Computed values

* near-interfacial V_O defect containing 2 added F atoms, a-Al2O3 on a-InGaZnO4, d_int = 6.4 Å (in a-InGaZnO4, from interface #1): r²SCAN (remark: one site in one model; the defect moves or rebonds away from this site; a lower structure may be missing; includes a wider rearrangement of the stack; not checked against measurements) binding energy (positive if bound) relative to 2 separate atoms of interstitial F 6.3 Å into the amorphous InGaZnO4, Fermi level at the CBM of amorphous InGaZnO4 0.61 eV